Computed values

clean Si<sub>0.75</sub>Ge<sub>0.25</sub>(001)-(2×1) surface, pseudomorphically strained to Si (−1.0% strain), reaction AsH3(g) → AsH2* + H* (dissociative adsorption) at the two atoms of one dimer (bare Ge and bare Ge), 2.36 nm² cell by r2SCAN+rVV10 (remark: one random arrangement of the alloy) => As-Ge bond length of the newly formed bond in the product 2.44 Å, H-Ge bond length of the newly formed bond in the product 1.53 Å